{"compound": "iron diantimonide", "space_group": "Pnnm, No. 58", "system": "(0 1 0)-oriented surface, 16.1 Å thick", "method": "SevenNet-0 (machine-learned potential)", "surface energy σ [J/m²]": 0.94}
{"compound": "C15 ZrMo2", "space_group": "Fd-3m", "method": "GGA-PBE", "average DOS within approximately ±0.4 eV of the Fermi level [states/eV per atom]": 0.641}
{"compound": "intermetallic Al2Rh", "space_group": "P4/mmm, No. 123", "system": "neutral Rh vacancy defect, 24-atom simulation cell, Al-rich chemical potentials", "method": "r²SCAN", "formation energy [eV]": 0.83}
{"compound": "tantalum iridium silicide TaIrSi2", "space_group": "Pmn21, No. 31", "system": "(1 0 0)-oriented surface, 6.2 Å thick", "method": "GGA-PBE", "average DOS within approximately ±0.2 eV of the Fermi level [states/eV per atom]": 0.640}
{"compound": "Ga4AsP3", "space_group": "P-43m", "method": "MACE-MPA-0 (machine-learned potential)", "S-wave velocity of the polycrystalline material [km/s]": 3.145, "Debye temperature derived from elastic moduli [K]": 374.5}
{"compound": "3R-tungsten disulfide", "system": "2D form, 4 layers thick", "method": "PBE+D3(BJ)", "remark": "doubtful", "electron affinity χ [eV]": 3.86}
{"compound": "gallium aluminum arsenide GaAl5As6", "space_group": "Pmm2, No. 25", "system": "neutral As vacancy defect (site 1 of 4), supercell of 24 atoms", "method": "GGA-PBE", "remark": "doubtful: the moment doesn't fit the electron count, so bands are partly filled on this k-mesh", "total spin moment ms of the cell [μB]": 0.888, "largest local spin magnetic moment μ_spin [μB]": 0.077}
{"compound": "alpha-As2Te3", "space_group": "C2/m", "system": "(100) surface, 13.9 Å film", "method": "GGA-PBE", "average nearest-neighbor distance ⟨dNN⟩ [Å]": 2.739, "geometric slab thickness excluding atomic radii [Å]": 13.62, "min. internuclear distance [Å]": 2.658}
{"compound": "HfTiS4", "space_group": "P2/m", "method": "HSEsol", "remark": "doubtful: the step to a band edge, which was taken from another method's bands, may not hold here", "calculated bandgap energy [eV]": 0.77}
{"compound": "copper chromium selenide CuCr2Se4", "space_group": "I41/amd, No. 141", "system": "Al incorporated on the Cu sublattice, 1/4 substitution", "method": "GGA-PBE", "average DOS within approximately ±0.4 eV of the Fermi level [states/eV per atom]": 0.251, "spin polarisation in the vicinity of the Fermi level [%]": 72.81, "total spin moment ms of the cell [μB]": 22.15, "largest local spin magnetic moment μ_spin [μB]": 2.920}
{"compound": "ordered Sn0.125Ge0.125Si0.75O2", "space_group": "C2, No. 5", "system": "neutral O vacancy defect (site 2 of 8), pure-element reservoirs, 24-atom supercell", "method": "GGA-PBE", "remark": "doubtful: it includes the strain energy of another functional's geometry", "formation energy [eV]": 4.94}
{"compound": "TiZn", "system": "(110) film, about 9 Å thick, with Al for the outermost Zn", "method": "GGA-PBE", "calculated bandgap energy [eV]": 0.00}
{"compound": "LiNiOS", "space_group": "P3m1, No. 156", "system": "(11-20)-oriented surface, 7.5 Å thick", "method": "GGA-PBEsol", "surface energy σ [J/m²]": 1.14}
{"compound": "Ge2SSe", "system": "neutral S-on-Ge antisite (next to 1 S and 2 Se) in a sheet, 32-atom cell, from the pure elements", "method": "GGA-PBE", "remark": "doubtful: it includes the strain energy of another functional's geometry", "formation energy [eV]": 1.64}
{"compound": "ScInN2", "space_group": "R-3m", "method": "GGA-PBE", "orientationally averaged effective hole mass (harmonic average) [m_e]": 0.412}
{"compound": "beta-silicon nitride", "system": "(0001)-oriented surface, 7.2 Å thick", "method": "RPBE+D3", "E_vac − E_VBM [eV]": 5.37}